Formula, Space group, Case, Method, Remark, Result
γ-MoC, P-6m2, at 300 K, r²SCAN, -, cubic-to-harmonic force ratio in percent at classical thermal displacements 9; four-phonon scattering as a percentage of all scattering of heat-carrying phonons 1; percentage contribution of tunneling to thermal conductivity 0.00
RbSmTe2, R-3m, -, r²SCAN+rVV10, -, rms thermal displacement of Rb atoms parallel to c at 298 K 0.128 Å; rms displacement of Rb perpendicular to c at 298 K 0.146 Å; rms thermal displacement of Sm atoms parallel to c at 298 K 0.117 Å; rms displacement of Sm perpendicular to c at 298 K 0.103 Å; rms thermal displacement of Te atoms parallel to c at 298 K 0.109 Å; rms displacement of Te perpendicular to c at 298 K 0.109 Å
LiMoS2, P-1, holes, r²SCAN + SOC, "The undoped crystal's own electrons and holes change the coefficient by 10 μV/K or more up to 10¹⁹ per cm³ at 900 K, and the second set's often at heavier doping and lower temperature too. Those values hang on the gap, and on giving electrons and holes the same relaxation time. r2SCAN usually makes a gap too narrow. HSE06 gives these bands a gap of 1.59 eV", maximum S²σ/τ at 300 K 13 ×10¹⁰ W/(m K² s); maximum S²σ/τ at 600 K 19 ×10¹⁰ W/(m K² s); maximum S²σ/τ at 900 K 23 ×10¹⁰ W/(m K² s)
hübnerite (manganese tungstate), -, -, r²SCAN+U and HSE06, -, highest polar LO phonon frequency 887 cm-1
lanthanum stannate, Fd-3m, p-type carriers, r²SCAN + SOC, -, thermopower at 300 K for a doping level of 1e+18 cm⁻³ 684 μV K⁻¹; thermopower at 300 K for a doping level of 1e+19 cm⁻³ 486 μV K⁻¹; thermopower at 300 K for a doping level of 1e+20 cm⁻³ 291 μV K⁻¹; thermopower at 300 K for a doping level of 1e+21 cm⁻³ 117 μV K⁻¹
GaAlN2, I-42d, -, r²SCAN, -, powder d_eff 1.98 pm/V; largest nonlinear optical coefficient d with fundamental and second harmonic polarised in the same direction 2.71 pm/V; Miller's delta 0.036 pm/V
Ba3Sc2O5Se, P4/mmm, -, r²SCAN, -, static relative permittivity 23
magnesium diselenite, Pbcn, -, r²SCAN, -, ω_max 911 cm-1; highest zone-center longitudinal optical phonon frequency 911 cm-1; mean vibrational frequency 370 cm-1; ΘD from the first moment of the phonon DOS 710 K; largest phonon band gap 116 cm-1; E_ZPE 68.8 meV atom⁻¹
CrP2O8, C2/c, -, r²SCAN, -, magnetic moment 0.2 μB/atom
SrYAgSe3, Cmcm, n-type conduction, r²SCAN + SOC, -, thermopower at 600 K for a doping level of 1e+18 cm⁻³ -568 μV K⁻¹; thermopower at 600 K for a doping level of 1e+19 cm⁻³ -371 μV K⁻¹; thermopower at 600 K for a doping level of 1e+20 cm⁻³ -187 μV K⁻¹; thermopower at 600 K for a doping level of 1e+21 cm⁻³ -62 μV K⁻¹
Sr2MgPtO6, R-3, -, r²SCAN, -, Sr-projected mean phonon frequency 119 cm-1; Mg-projected mean phonon frequency 327 cm-1; Pt-projected mean phonon frequency 205 cm-1; O-projected mean phonon frequency 396 cm-1
Na14Mn2O9, P-3, at 300 kelvin, r²SCAN+U, -, cutoff frequency for 50% of the phonon heat transport 59 cm-1; cutoff frequency for 90% of the phonon heat transport 122 cm-1